Simulation summary

1. Fm-3m Fe3Si(100)/P4/nmm ThOTe(001) junction: r2SCAN+rVV10 minimum atom–atom distance between film and substrate 2.61 Å, potential step due to the interface dipole -0.74 eV
2. Ru2P on top of 6H-SiC(0001): r²SCAN energy per unit interface area 1.16 J/m²
3. F-43m InAs(110) on P63/mmc AgAlO2(10-10): r2SCAN+rVV10 interface separation energy 0.82 J/m², minimum atom–atom distance between film and substrate 2.08 Å, potential step due to the interface dipole 0.18 eV
4. Fm-3m ScS(100) on P42/mnm SnO2(100): r2SCAN+rVV10 with HSE06 band edges (remark: this method failed a lab check: a barrier's change between two metals on one substrate) E_c − E_F at the interface -0.52 eV, E_F − E_v at the interface 3.37 eV
5. F-43m GaP(100)/P4/nmm SmSF(001) heterojunction: r2SCAN+rVV10 with HSE06 band edges (remark: 4f levels left out) hole barrier from the film into the substrate 1.86 eV, electron barrier from the substrate into the film 2.04 eV
6. Pt3In on top of CdTe(110): r²SCAN energy per unit interface area 0.75 J/m²
7. film of crystalline Ti3HfC4 on HfO2, with 7 O/nm² at the interface: r2SCAN with HSE06 band edges (remark: a learned potential made the glass; doubtful) E_F − E_v at the interface 4.126 eV
8. MoNi3 on AlN(0001): r2SCAN with HSE06 band edges (remark: this method failed its lab check) E_c − E_F at the interface 2.56 eV, E_F − E_v at the interface 3.05 eV
9. 6H SiC(0001)B/I4_1/amd CaCrO4(110) junction: r2SCAN+rVV10 interface separation energy 3.08 J/m², minimum atom–atom distance between film and substrate 1.79 Å, potential step due to the interface dipole 0.94 eV
10. P-3m1 La2O3(0001)/P2_1/c La2SiO5(100) heterojunction: r2SCAN+rVV10 with HSE06 band edges hole barrier from the film into the substrate 0.73 eV, electron barrier from the substrate into the film -0.23 eV
11. WN on top of ZnO(10-10): r2SCAN with HSE06 band edges (remark: this method failed its lab check) E_c − E_F at the interface 0.13 eV, E_F − E_v at the interface 2.36 eV
12. R3c Ag3AsS3(11-20)/P6_3/mmc BN(0001) heterojunction: r2SCAN+rVV10 with HSE06 band edges hole barrier from the film into the substrate 1.52 eV, electron barrier from the substrate into the film -2.22 eV
13. Pm-3m BaZrO3(110) on Cc BiScO3(010): r2SCAN+rVV10 with HSE06 band edges hole barrier from the film into the substrate -0.44 eV, electron barrier from the substrate into the film 0.65 eV
14. Fm-3m LaSb(100)/Pm-3m YZn(110) junction: r2SCAN+rVV10 interface separation energy 1.42 J/m², minimum atom–atom distance between film and substrate 2.84 Å, work function of the film minus that of the substrate 0.12 eV
15. Al(001) on VC(001) (rock salt structure): r2SCAN+rVV10 (remark: this method failed its lab check) work of interfacial separation per unit area 1.87 J/m², work of adhesion (capped at twice the metal surface energy) 1.87 J/m², θ_c 56 °
16. film of largely disordered HfPt on Al2O3, with 7 O/nm² at the interface: r²SCAN (remark: a learned potential made the glass) electrode work function (WF) after interface cleavage 4.676 eV